Calculated properties

Formula  Space group  System  Functional  Result  observed
HfZr₃C₂  R3̄m  -  r2SCAN  volumetric mass density 7.66 g/cm^3; E_hull (compound itself excluded from the hull) 6 meV per atom; E_coh 7.19 eV atom⁻¹; DOS at EF 0.30 per eV per atom  -
PtSi₆₄  R3̄m  -  r2SCANh  volumetric mass density 2.55 g/cm^3; E_hull (compound itself excluded from the hull) 39 meV per atom  -
Zr₉Cu₂Bi₆  P312  no spin  r2SCAN+rVV10  volumetric mass density 9.52 g/cm^3; E_coh 5.03 eV atom⁻¹; DOS at EF 0.54 per eV per atom  -
Eu₅Zr₃S₁₂  P6̄2m  -  r2SCAN  volumetric mass density 5.06 g/cm^3; E_hull (compound itself excluded from the hull) -45 meV per atom; E_coh 5.30 eV atom⁻¹; DOS at EF 0.94 per eV per atom  -
Bi₂W₃O₁₀(TeO₃)₂  C2/c  -  r2SCAN+rVV10  volumetric mass density 7.88 g/cm^3; E_hull (compound itself excluded from the hull) -9 meV per atom; E_coh 5.38 eV atom⁻¹  -
Mg₃In₂S₆  R3  -  r2SCAN  volumetric mass density 3.01 g/cm^3; E_hull (compound itself excluded from the hull) 55 meV per atom; E_coh 3.73 eV atom⁻¹  -
Fe₃CoGa  R3̄m  -  r2SCAN  volumetric mass density 8.33 g/cm^3; E_hull (compound itself excluded from the hull) 38 meV per atom; E_coh 4.45 eV atom⁻¹; DOS at EF 0.58 per eV per atom  -
Zr2Be17  R-3m  -  r2SCAN  volumetric mass density 3.12 g/cm^3; E_hull (compound itself excluded from the hull) -26 meV per atom; E_coh 4.25 eV atom⁻¹; DOS at EF 0.16 per eV per atom  density 3.08 g/cm³ (given as specific gravity)
Sr₂₄Ca₇PtO₃₂  Amm2  -  PBE0  volumetric mass density 4.90 g/cm^3; E_hull (compound itself excluded from the hull) 66 meV per atom  -
gamma-BaAlF5  P21  -  r2SCAN  volumetric mass density 4.59 g/cm^3; E_hull (compound itself excluded from the hull) 9 meV per atom; E_coh 5.49 eV atom⁻¹  BaAlF5 (α, orthorhombic, P212121): density 4.53 g/cm³ (powder)
K₂Al₂Sb₂O₇  P3̄m1  -  r2SCAN  volumetric mass density 3.64 g/cm^3; E_hull (compound itself excluded from the hull) -44 meV per atom; E_coh 4.94 eV atom⁻¹  -
HgBi₂  P3̄m1  -  r2SCAN+rVV10  volumetric mass density 10.68 g/cm^3; E_hull (compound itself excluded from the hull) 59 meV per atom; E_coh 1.89 eV atom⁻¹; DOS at EF 0.28 per eV per atom  -